First-principles data

Co2ZnO4 (space group I-4) by r2SCAN+U => maximum local magnetic moment 2.78 μ_B, μ0M 0.00 T, energy of the lowest non-ferromagnetic order relative to the ferromagnetic state -209 meV per magnetic atom
ordered Rb0.5Na2.5As (space group P-3m1) by r2SCAN+rVV10 => formation energy per atom -0.52 eV atom⁻¹
BaMnC2O6 (space group R-3) by PBEsol+U+V => fraction of d character at the top of the valence band in PBEsol+U+V 6 %, average linear-response Hubbard U 7.19 eV, mean linear-response V (metal–ligand) 1.28 eV
SeBr4 (space group I-43m) by r2SCAN+D4 => density ρ 4.15 g/cm³, decomposition energy (negative if stable) -84 meV/atom; vs measured: SeBr4 (phase not stated): density = 4.03 g/cm³ (195 K)
C2N2S (space group Cmce) by r2SCAN+D4 => formation energy per atom 0.66 eV atom⁻¹
Mn3As2 (space group P4_2/mcm) by r2SCAN => density ρ 5.12 g/cm³, decomposition energy (negative if stable) 12 meV/atom, energy of cohesion 3.50 eV atom⁻¹
rhombohedral BS by r2SCAN+rVV10 => magnetic moment 0.00 μB/atom
FeCuSiO4 (space group I-4) by r2SCAN+U => maximum local magnetic moment 3.74 μ_B, μ0M 0.68 T, energy of the lowest non-ferromagnetic order relative to the ferromagnetic state 8 meV per magnetic atom
CdZnO4H4 (space group P2_1) by r2SCAN+D4 => volume 8.9 Å^3/atom
Ni4MnZr (space group F-43m) by r2SCAN => magnetic moment 0.86 μB/atom
Cu2BaO2 (space group I4_1/amd) by PET-OMAD, quasi-harmonic to first order (on a structure that the potential relaxed and DFT didn't) => orientationally averaged coefficient of linear thermal expansion α at 300 K from a machine-learned interatomic potential 10.7 10⁻⁶/K, MLIP-predicted mode-averaged Gruneisen parameter at T = 300 K 1.01, linear thermal expansion coefficient along the a axis at 300 K from a machine-learning potential -1.6 10⁻⁶/K, linear thermal expansion coefficient along the b axis at 300 K from a machine-learned potential -1.6 10⁻⁶/K, αc (300 K, MLIP) 35.2 10⁻⁶/K
MnF2 (space group Fm-3m) by HSE06 => HSE06 band gap reduction on ferromagnetic spin alignment 0.69 eV, HSE06 band gap Eg for ferromagnetic ordering 4.62 eV